We ran Boltzmann equation in r2SCAN+U on alpha-copper(II) orthovanadate [P-1] (remark: without scattering by spins) and found that its ratio of the best direction's lattice thermal conductivity to the worst's at 300 K by the Boltzmann equation in r2SCAN+U is 2.65, its lattice thermal conductivity in its worst direction at 300 K by the Boltzmann equation in r2SCAN+U is 1.43 W/(m K), its mean lattice thermal conductivity at 300 K by the Boltzmann equation in r2SCAN+U is 2.61 W/(m K) and its mean lattice thermal conductivity in r2SCAN+U at 300 K in grains of 50 nm is 2.1 W/(m K).
We ran DFT (r2SCAN) on Sm2PdAs2 [P63/mmc] (remark: 4f moments left out) and found that its net moment is 0.00 μB/atom.
When ZnGeAsP [Cc] is calculated with G0W0 with spin-orbit coupling, the calculated band gap is 1.64 eV.
When Cu2SiSe3 [Cc] is calculated with optB88-vdW, the calculated band gap is 0.18 eV.
When CdAlSbTe [R3m] is calculated with hybrid DFT (HSE06), the calculated least direct gap is 1.62 eV and the density is 5.03 g/cm³.
When GaSi2P [R3m] is calculated with an optimally tuned hybrid with spin-orbit coupling, the calculated band gap is 1.50 eV.
When Co7Pt3 [C2/m] is calculated with DFT (r2SCAN), the energy of formation is -0.08 eV/atom.
We ran r2SCAN+U on Sr2VCl6 [P21/c] and found that its volume is 25.4 Å³/atom.
When Na3TlFe2O6 [C2/m] is calculated with hybrid DFT (HSE06) (remark: without scattering by spins), the lattice thermal conductivity along a at 300 K by the Boltzmann equation in HSE06 is 3.96 W/(m K), the lattice thermal conductivity along b at 300 K by the Boltzmann equation in HSE06 is 3.76 W/(m K), the lattice thermal conductivity along c at 300 K by the Boltzmann equation in HSE06 is 2.96 W/(m K), the mean lattice thermal conductivity with one isotope of each element at 300 K by the Boltzmann equation in HSE06 is 3.51 W/(m K) and the lattice thermal conductivity in its best direction at 300 K by the Boltzmann equation in HSE06 is 3.96 W/(m K).
We ran DFT (r2SCAN) on AuInSe2 [I-42m] and found that its lattice thermal conductivity in its best direction at 300 K by the Boltzmann equation in r2SCAN is 3.37 W/(m K).
We ran r2SCAN+rVV10 on potassium aurate (KAuO2) [Pmmm] and found that its shear modulus is 28 GPa and its Young's modulus is 73 GPa.
We ran r2SCAN+U on the (11-26) surface of molybdenum trifluoride (MoF3) [R-3c] and found that its surface energy is 1.01 J/m2.